Calculated properties

HCOOH(a) → HCOO(a) + H(a) on Ru(0001) precovered with 1.3 2,4-dimethylpentadienyl/nm², 1.59 nm² cell, dmpd: 2,4-dimethylpentadienyl by r2SCAN+rVV10//rev-vdW-DF2 (remark: the same calculation in rev-vdW-DF2 missed its lab check on clean surfaces' barriers; any barrier to entering the layer is left out) -> transition-state energy relative to the gas-phase reactant -0.77 eV